Computed values

[r²SCAN+rVV10] a-SiO₂ with 4.1 surface OH sites per nm², band of the bend of OH bonded to Si (the lower in wavenumber of 2 such; 2 modes per cell) at the reacting site before the step O-H* + O-HfBr3* → (O)2HfBr2* + HBr (earlier: HfBr4 binds at O-H and loses Br as HBr), simulation cell of 1.5 nm² (remark: one small patch, and a learned potential made the glass): relative contribution of the named vibration to the band = 66 %
[r²SCAN+rVV10] hydroxylated α-Al2O3(0001), with 15.3 bridging OH per nm², band of the bend of OH bonded to two Al (the 3rd highest in wavenumber of 3 such; 4 modes per cell) at the reacting site after the step O-H* + (O)2HfCl2* → (O)3HfCl* + HCl (earlier: HfCl4 binds at O-H and loses Cl as HCl, then the grafted group loses Cl as HCl to another O-H), 1.4 nm² cell (remark: the product may have lower forms; less sure, as it couples to atoms that were held): relative contribution of the named vibration to the band = 62 %
[r²SCAN+rVV10] bare Mo(110) surface, band of the antisymmetric deformation of CH3 bonded to three Mo (mixed with the umbrella of CH3 bonded to three Mo; the lower in wavenumber of 2 such; one mode per cell) at the reacting site after the step OMe* → O* + CH3* (earlier: OMe is adsorbed alone), simulation cell of 1.1 nm² (remark: the product may have lower forms): relative contribution of the named vibration to the band = 79 %
[r²SCAN+rVV10] H/Si(110) (H-capped everywhere but the reacting site), band of the rock of GeH2 bonded to Ge and Si (mixed with the rock of GeH3 bonded to Ge; one mode per cell) at the reacting site after the step Ge2H6(g) → Ge2H5* + H* (at two bonded surface atoms (bare Si and bare Si)), simulation cell of 1.3 nm² (remark: the product may have lower forms; less sure, as it couples to atoms that were held): relative contribution of the named vibration to the band = 63 %
[r²SCAN+rVV10] bare Ir(111) surface, band of the bend of IrH bonded to 9 Ir (mixed with the skeletal bend at CH bonded to two C and Ir; the lower in wavenumber of 2 such; one mode per cell) at the reacting site before the step C5H5* + H* → CpH (earlier: CpH dissociates at a bond to H), simulation cell of 1.0 nm²: relative contribution of the named vibration to the band = 60 %
[r²SCAN+rVV10] bare Al(111) surface, band of the skeletal bend at CH bonded to two C and Ru (mixed with the antisymmetric Ru-C stretch of CH bonded to two C and Ru; the lower in wavenumber of 2 such; 2 modes per cell) at the reacting site after the step RuCp2 → Ru(C5H5)* + C5H5*, simulation cell of 1.1 nm² (remark: the product may have lower forms): relative contribution of the named vibration to the band = 76 %
[r²SCAN+rVV10] β-Si₃N₄(0001) surface terminated with 6.0 NH₂ and 6.0 NH per nm², band of the Mo-N stretch of N bonded to two C and Mo (mixed with the skeletal bend at C bonded to three C and N; the lower in wavenumber of 2 such; one mode per cell) at the reacting site after the step N-H* + Mo(NtBu)2(NMe2)2 → N-Mo(NtBu)2(NMe2)* + HNMe2, simulation cell of 1.5 nm² (remark: the product may have lower forms; less sure, as it couples to atoms that were held): relative contribution of the named vibration to the band = 20 %
[r²SCAN+rVV10] cubic (zinc-blende) ZnS(110) with H₂S adsorbed two-thirds molecularly and one-third dissociatively as SH and H, at one molecule per surface Zn site, band of the wag of SH2 bonded to Zn (mixed with the rock of SH2 bonded to Zn; the higher in wavenumber of 2 such; 2 modes per cell) at the reacting site before the step S-H* + MoO2Cl2 → S-MoO2Cl* + HCl, simulation cell of 1.2 nm²: relative contribution of the named vibration to the band = 69 %